At the transition-state theory on HSE06-D3(BJ)//r²SCAN+rVV10 level, the reaction APTES → C9H22NO3Si* + H* (by N-H scission; APTES = (3-aminopropyl)triethoxysilane) on OH-terminated amorphous Al2O3 (7.2 OH nm⁻²) (1.11 nm² cell, gas at 10 Pa) (remark: r2SCAN+rVV10 missed its lab check on sticking probabilities; crowded by its periodic images; one patch of a glass that a learned potential made; the product can fall back, so it assumes a further step that takes 1 s; the slab has a lower form; with estimated vibrations) shows a log₁₀ of the net reaction rate per surface site (s⁻¹) at 150 °C, side reactions ignored of -15.7, a log₁₀ of the net reaction rate per surface site (s⁻¹) at 250 °C, side reactions ignored of -12.9, a log₁₀ of the net reaction rate per surface site (s⁻¹) at 350 °C, side reactions ignored of -11.1 and a log₁₀ of the net reaction rate per surface site (s⁻¹) at 450 °C, side reactions ignored of -11.4.